Calculated properties

Q: What does PET-OMat-S (machine-learned potential) give for orthorhombic W2MoS6O3 [Cmmm]?
A: The volume is 23.3 Å³ per atom.

Q: What does HSE06 give for Pb2TiRuO6 [P4/mmm] (remark: doubtful: a missing or small moment may come from starting with too little spin, or none)?
A: The largest spin moment on one atom is 0.001 μB.